Calculated properties

Crystal  System  Functional  Remark  Reaction barrier [eV]
methylated amorphous SiO2 as a model for SiOCH, with 2.8 Si–CH3 nm⁻² and 1.4 OH nm⁻²  reaction CH3O3S* + H* → MeSO3H at a full inhibitor layer of methanesulfonic acid (bound by MeSO3H + OH* → CH3SO3* + H2O; 0.7 per nm²), 1.45 nm² cell  HSE06-D3(BJ)//r2SCAN+rVV10  r2SCAN+rVV10 missed its lab check on layers' densities and losses; a lower path may exist; one patch of a glass that a learned potential made; the products lie above the transition state; the saddle may be that of another motion; the slab may have a lower form  1.06